r2SCAN+rVV10 with HSE06 band edges run on monolayer HfSe2 on Au(111) (remark: this method failed a lab check: a barrier's change between two contacts, against spectra) finished: electron injection barrier = 0.256 eV, hole injection barrier = 0.880 eV